Calculated properties

With hybrid DFT (HSE06), we obtain for interstitial H near the interface of SiO2 on 4H-SiC(11-20) (2.2 Å into the amorphous SiO2 from interface 1, bonded to 1 O at charge +1, bonded to 1 O at charge -1) (remark: one site in one model; includes a wider rearrangement of the stack; the defect moves or rebonds away from this site; the H stays a proton, with its electrons on the stack's own atoms; its depth differs with its charge; this method missed its lab check) a thermodynamic charge-state transition energy (+1/-1) measured from the valence band top of 4H-SiC of 2.92 eV, an ε(+1/-1) relative to the conduction band minimum of 4H-SiC, measured downward of 0.22 eV, an E(+1/-1) − EV, with EV of amorphous SiO2 of 5.28 eV and an E_CBM(a-SiO2) − ε(+1/-1) of 2.20 eV.